Q: What does transition-state theory on rev-vdW-DF2//r²SCAN+rVV10 give for tetrakis(dimethylamido)hafnium adsorbed on a full inhibitor layer of ethanol (bound by EtOH + OH* → C2H5O* + H2O; 5.9 per nm²), less one molecule per cell, on amorphous HfO2 surface with an OH density of 6.7 nm⁻² (1.19 nm² cell) (remark: not checked against measurements; one patch of a glass that a learned potential made; with estimated vibrations)?
A: The log10 of the rate constant of molecular desorption in s⁻¹ (150 °C) is 12.1.

Q: What does TASK on r²SCAN geometries give for P6_3mc ZnO with a substitutional Ga_Zn concentration of 8.8×10²⁰ cm⁻³ (2.08% of Zn sites) (periodic array of neutral dopants, at the undoped r2SCAN lattice, no spin-orbit coupling) (remark: not checked against measurements)?
A: The band velocity relative to the undoped band's (corrected for the array's band folding, at the Fermi surface) is 1, the spectral weight kept by the unfolded band (at the Fermi surface) is 99 %, the share of the band on Ga (at the Fermi surface) is 1.9 % and the share of the band on the replaced atom before doping (at the Fermi surface) is 1.0 %.

Q: What does transition-state theory on RPBE//r²SCAN+rVV10 give for the etch step (*Si)GeH2Cl + HF(g) + H2O(g) → *SiH + GeH2ClF(g) + H2O(g) (HF breaking the last Ge-Si back bond, with H2O as the proton's relay) on Si(111) terminated with one H per outermost Si atom (1.15 nm² cell) (remark: r2SCAN+rVV10 missed its lab check on barriers)?
A: The log10 of the rate constant of crossing the barrier in s⁻¹ (from the adsorbed state, 25 °C) is -21.6 and the log10 of the rate constant of crossing the barrier in s⁻¹ (from the adsorbed state, 250 °C) is -7.7.

Task: estimate the ωB97M-V//ωB97X-D3(BJ) result for the gas-phase dissociation SnH3(NEt2)⁻ → SnH2(NEt2) + H⁻ (remark: not checked against measurements; the ion is at best metastable).
Answer: dissociation energy at 0 K 2.04 eV

Q: What does ωB97M-V/SMD//B3LYP-D4 give for the second transition state in the aqueous cleavage of the Si-O bond of Si(OH)3-OZr(OH)3 (a cluster model of a silicate of Zr) by HF (3 further explicit waters, etchant at 1 mol/L, associative path; at this point: Si-O breaks)?
A: The Si-O Wiberg bond order (bond to the leaving group) is 0.24, the intrinsic atomic orbital charge on the central Si is 1.94 e and the intrinsic atomic orbital charge on the leaving O is -0.82 e.

Q: What does RPBE//rev-vdW-DF2 give for the reaction Ti(N(CH3)2)(NH3)* → Ti(N(CH3)2)* + NH3* on N/Ti-terminated TiN(100)?
A: The activation barrier from the adsorbed reactant is 0.53 eV.

Task: estimate the r²SCAN-D4/SMD//B3LYP-D4 result for the formation of SiH2F(OH) and SiH(GeH3)2(SiH3) from HF and Si(GeH3)2(SiH3)(SiH2OH) in aqueous solution (undissociated molecules at 1 mol/L in pure water, no explicit solvent) (remark: checked against only a few measurements; the continuum hydrates HF too weakly).
Answer: Gibbs energy of reaction at 25 °C -131.2 kJ/mol

Task: estimate the rev-vdW-DF2 result for an ordered monolayer of the thiol C11H24S (R-SH → RS* + ½ H2, R = undecyl) on bare (111)-oriented platinum surface (3.75 molecules per nm², 1 per cell) (remark: this kind of calculation missed its lab check; such changes were mostly too negative).
Answer: change in work function on coating -2.07 eV

Q: What does B2GP-PLYP-D3(BJ)//ωB97X-D3(BJ) give for dissociative electron attachment to gas-phase Rh(NH3) giving Rh⁻ + NH3 (remark: not checked against measurements; an atom's spin-orbit lowering may be too small)?
A: The thermochemical threshold energy at 0 K is -0.09 eV.

Task: estimate the DD-r²SCAN + one-dimensional multiphonon theory with HSE06 coupling result for Si-site Mn in 4H-carborundum (on the hexagonal site of Si, net spin 2 μB at charge +1 and 3 μB at charge 0) (remark: other routes probably dominate; such values missed their lab check badly, and real capture can be far faster).
Answer: direct multiphonon capture cross-section at 300 K (hole capture at charge 0) 3.7e-21 cm²

Task: estimate the B3LYP-D4/C-PCM with no outer waters result for [Fe(C3H3NS)(H2O)5]3+ in water (octahedral, sextet, ligand bound by 1 ring N; ligand, in any protonation state: thiazole).
Answer: O-H bond length of the most positive H 0.974 Å, zero-point energy 474.5 kJ/mol and coordination number of Fe 6

Task: estimate the RPBE result for ZrO2 (zirconium oxide) (P42/nmc) (tetragonal structure, in tension along [001], other stresses relaxed) (remark: past the first instability in r2SCAN).
Answer: true tensile stress (at 5% tensile strain) 7.02 GPa, true tensile stress (at 7.5% tensile strain) 8.79 GPa, true tensile stress (at 10% tensile strain) 9.87 GPa, true tensile stress (at 12.5% tensile strain) 10.4 GPa, true tensile stress (at 15% tensile strain) 10.5 GPa and true tensile stress (at 17.5% tensile strain) 10.3 GPa

Task: estimate the PBE0-D3(BJ) result for gaseous V(nPr)Cl3.
Answer: dipole moment 3.83 D, HOMO energy -7.48 eV, calculated HOMO-LUMO gap 3.77 eV, zero-point energy 254.6 kJ/mol, standard entropy at 298 K 438 J/(mol K) and harmonic wavenumber of the strongest infrared band 465 cm-1

Q: What does DFT (r2SCAN) give for interstitial H in RhAl (Pm-3m)?
A: The relaxation volume (216-site supercell) is 4.8 Å³, the distance from the defect atom to the nearest Rh atom is 1.63 Å and the Bader charge of the H defect atom is -0.40 e.

Q: What does PBEsol on r²SCAN geometries give for Ni on a lattice site in Re (rhenium) (P63/mmc) (remark: not checked against measurements)?
A: The solution energy (against bulk Ni) is 0.03 eV.

Task: estimate the r²SCAN + Landauer transport result for Ti at the (20-21)[1-210] symmetric tilt grain boundary in hcp Ru (substituting for Ru, 1.39 solute atoms per nm²) (remark: this method missed its lab check on pure metals' clean boundaries; may not be converged).
Answer: specific resistance added to the clean boundary's 0.091 fΩ m², specific resistance 0.558 fΩ m², mean electron reflection probability 45.6 % and Landauer conductance per area 0.8172 ×10¹⁵ S/m²

Task: estimate the ωB97X-D3(BJ) result for gaseous WH2F4⁺ (doublet, rearranged, cation of: tetrafluorodihydridotungsten).
Answer: zero-point energy 0.666 eV, lowest harmonic wavenumber 104 cm-1 and highest harmonic wavenumber 4127 cm-1

Q: What does HISS give for oxygen vacancy (V_O) close to the interface between amorphous Al2O3 and amorphous InGaZnO4 (1.6 Å into the amorphous InGaZnO4 from interface 2, at a site bonded to 2 In + 2 Zn) (remark: one site in one model; the glass itself may hold the carrier; includes a wider rearrangement of the stack; not converged with the cell's size; a lower structure may be missing; the same calculation in HSE06 missed its lab check)?
A: The transition level above valence band of amorphous InGaZnO4 (+2/0) is 3.37 eV.

Task: estimate the CCSD(T)//ωB97X-D3(BJ) result for the H⁻ + NO⁺ ion-pair channel of gas-phase HNO under electron impact (remark: not checked against measurements).
Answer: thermochemical threshold energy at 0 K 10.49 eV

Q: What does DFT (r2SCAN) give for a suspended 0.78 nm diameter [100]-oriented nanowire of CoSi (cobalt monosilicide) (P213) (20 atoms per repeat, as Co10Si10) (remark: not checked against measurements; magnetic here, unlike the bulk, perhaps spuriously)?
A: The excess energy over the bulk crystal (0 K) is 0.787 eV/atom and the excess energy per nominal surface area (0 K) is 2.34 J/m².

Task: estimate the HSE06 on r²SCAN geometries result for an O atom (neighbours Ga at 1.86 Å (which has 4 O), In at 2.10 Å (5 O), In at 2.10 Å (4 O); 2.46 Å from the defect) at interstitial H (charge 0; as H on metal; nearest metals Zn at 1.8 Å, In at 2.2 Å, In at 3.0 Å, Zn at 3.1 Å and Zn at 3.3 Å) in low-density non-crystalline InGaZnO4 (mass density 5.53 g/cm³) (remark: a learned potential made the glass; the structure isn't a minimum in HSE06; this form is never the stable one in HSE06).
Answer: net s spin on the atom (in its PAW sphere) 0.002 electrons and net p spin on the atom (in its PAW sphere) 0.038 electrons

Q: What does r²SCAN+rVV10 give for the reaction Mg-O + H2O → Mg-OH + H-O of one molecule with one Mg-O bond in MgSiO3 with an amorphous structure (at one 3.04 Å bond picked as typical, with the attacked Mg bonded to 5 O, and the leaving O to 2 Si at angles of 77° and 149° to the bond, with the molecule beside it, before it reacts) (remark: a learned potential made the glass; other bonds change too)?
A: The distance from the attacked Mg to the leaving O is 3.04 Å, the distance from the attacked Mg to the molecule's O is 3.69 Å, the distance from the molecule's O to the transferred H is 0.98 Å and the distance from the leaving O to the transferred H is 4.74 Å.

Q: What does r²SCAN+rVV10//rev-vdW-DF2 give for a (101)-oriented surface of HfSi (hafnium monosilicide) (Pnma) (outer planes as cut: Si/HfSi/Hf/Hf at depths of 0.0/0.4/1.5/1.9 Å, axes: 6.9 × 3.8 × 5.2 Å) (remark: not checked against measurements)?
A: The surface energy is 2.60 J/m².

Q: What does PBEsol (partly with r²SCAN force constants) + T-matrix and Boltzmann transport give for B-site Ga in cubic boron monoarsenide (F-43m) (neutral, 1e20 defects/cm³) (remark: the same calculation in r2SCAN missed its lab check)?
A: The reduction of the lattice thermal conductivity at 300 K is 86 % and the added thermal resistivity at 300 K is 4.9 m K/kW.